First-principles data

1. aqueous Si-O scission with HF₂⁻ as the etching species (Si(OH)₃-OSi(OH)₃ cluster for SiO₂), 4 additional explicit water molecules, 1 M etchant, associative mechanism: r2SCAN-D4/SMD//B3LYP-D4 (remark: this method missed its lab check; the change with temperature is unreliable) log10 of the Eyring rate constant per bond (s⁻¹) at 80 °C and 1 M etchant 6.2
2. NiSi₂/Al₀.₇₅Sc₀.₂₅N/NiSi₂ stack in short circuit ((0001)-oriented wurtzite film, Si-terminated (111) electrodes), 8 cation planes thick, ordered alloy with zigzag chains of the rarer cation, fluorite-type NiSi2 strained to fit the film, abrupt single-domain model, planes counted from the interface that the polarization points away from: r2SCAN+rVV10 (remark: not checked against measurements) PDOS of cation plane 7 at the Fermi level 0.0024 per eV per cation, PDOS of cation plane 8 at the Fermi level 0.019 per eV per cation
3. fluorine atom replacing sulfur in a free-standing GaS monolayer: r2SCAN+rVV10 (remark: a lower bound, as the guest's own compounds aren't counted; not checked against measurements) formation energy at q = 0 under gallium-rich conditions with F₂ gas as the fluorine source -2.14 eV, formation energy at q = 0 under sulfur-rich conditions with F₂ gas as the fluorine source -0.67 eV
4. V_Si near the interface of 4H-SiC with SiO₂ on both polar c-plane faces, 0.7 Å into the 4H-SiC from interface 1, the Si face, (0001), of 4H-SiC against SiO2, at a site bonded to 3 C + 1 O: r²SCAN (remark: one site in one model; includes a wider rearrangement of the stack; its rebonding leaves an atom further out short of a bond; not converged with the cell's size; a broken-symmetry spin state; the same calculation in HSE06 missed its lab check) U_eff = E(q+1) + E(q−1) − 2E(q) at q = -2 0.78 eV
5. gas-phase reaction Sc(Me-amd)Cp2 → Sc(CH3)Cp2 + CH3NCNCH3, Me-amd: N,N'-dimethylacetamidinate: CCSD(T)//PBE0-D3(BJ) (remark: not checked against measurements) molar reaction enthalpy at 298 K 307.3 kJ mol⁻¹
6. α-Ga2O3 [R-3c], interstitial N: r2SCAN with HSE06 band edges (remark: a lower state may be missing; an unsure finite-size correction; the host's gap may be too narrow) (5+/3+) transition level above the valence band 1.27 eV, (5+/3+) transition level below the conduction band 3.37 eV, (3+/+) transition level above the valence band 2.21 eV, (3+/+) transition level below the conduction band 2.43 eV
7. hydroxylated tetragonal SrTiO3(001), SrO-ended, with 3.3 OH that bridge two Sr and 3.3 lattice OH per nm², band of the bend of OH bonded to two Sr (mixed with the skeletal bend at OH bonded to two Sr and Ti; 5 modes per cell), 1.2 nm² cell: rev-vdW-DF2 (remark: not checked against measurements; the real surface's full reconstruction is left out) IR intensity per cell with the field normal to the surface 0.0 km/mol
8. Ru at the Σ9 (111)/(1̄1̄5)[11̄0] ATGB of fcc Cu, Γ = 1/1.00 atoms/nm²: PBEsol (remark: only its sign in r2SCAN was checked against measurements) ΔW_sep per solute atom (Rice-Wang), solute at the most stable site of either fracture surface, negative for embrittlement 0.12 eV
9. gas-phase silylation reaction MoO₂F₂ + Si₂H₆ → MoO₂(SiH₃)F + SiH₃F: PW6B95-D3(BJ)//ωB97X-D3(BJ) (remark: not checked against measurements) activation enthalpy ΔH‡ at 298 K for the singlet pathway from isolated reactants 110.1 kJ mol⁻¹
10. MoI₃(a) → MoI₂(a) + I(a) on the Si-terminated (110) face of Mo₃Si: rev-vdW-DF2 (remark: this method puts whole depositions too far uphill) ΔEr (each adsorbed species calculated separately) 0.12 eV
11. the reaction Ni(iPr-dad)* → Ni(CH3CH(CH3)NCHCHNC(CH3)CH3)* + H* on Al/Ni-terminated NiAl(110), iPr-dad: 1,4-diisopropyl-1,4-diazabutadiene: r2SCAN+rVV10//rev-vdW-DF2 (remark: this method puts whole depositions too far uphill) ΔEr (each adsorbed species calculated separately) 0.03 eV
12. gaseous TeH(OEt)⁺, doublet, cation of: ethoxohydridotellurium: ωB97X-D3(BJ) Hirshfeld partial charge on tellurium 0.80 e, Hirshfeld charge of the monatomic H ligand on the Te center 0.07 e, partial charge of the coordinated ethoxy group in the Hirshfeld scheme 0.13 e, net Hirshfeld spin population at the Te site 0.75, Hirshfeld spin on the terminal H bound directly to the central Te 0.01, Hirshfeld spin on the OEt group 0.24